interstitial C at the Σ5 (310)[001] symmetric tilt grain boundary in fluorite NiSi2, most stable interstitial site, one solute atom per 0.92 nm² | DFT-r2SCAN (remark: not checked against measurements) | segregation energy referenced to an interstitial site in bulk NiSi2 (negative values favor segregation): -2.35 eV
interstitial N at the Si-terminated NiSi2(111)/Ta-terminated WC-type TaN(0001) coincidence interface, minimum-energy interstitial site, 1 solute atom/0.88 nm², supercell matching 7:12 surface cells, rotation θ = 10.9°, ε(TaN) = -1%, -1% | DFT-r2SCAN (remark: not checked against measurements; an idealized interface, with no sites tried inside the TaN) | segregation energy referenced to an interstitial site in bulk NiSi2 (negative values favor segregation): -2.32 eV